Computed values

Crystal & System & Method & Remark & Result \\
\hline
reaction CO* → C* + O* on Ru/Si-terminated CsCl-type RuSi(110) precovered with 6.2 CO per nm² & 0.97 nm² cell & harmonic transition-state theory on r²SCAN+rVV10//rev-vdW-DF2 & the same calculation in rev-vdW-DF2 missed its lab check on clean surfaces' barriers; the surface itself rearranges & log10 of the forward rate constant in s⁻¹ (200 °C) -11.8; log10 of the forward rate constant in s⁻¹ (300 °C) -7.6; log10 of the forward rate constant in s⁻¹ (400 °C) -4.6; log10 of the backward rate constant in s⁻¹ (300 °C, per site at unit coverages) -5.9; log10 of the reaction probability per collision from the gas (300 °C, if the layer doesn't block it) -10.5 \\
unmodified TiN (100) surface & ordered monolayer of the sulfonic acid C6H6O3S (R-SO3H → RSO3* + ½ H2, R = phenyl) & rev-vdW-DF2 & this kind of calculation missed its lab check & packing density with the lowest energy per molecule (out of 3.2, 3.74 and 4.48) 3.20 molecules/nm² \\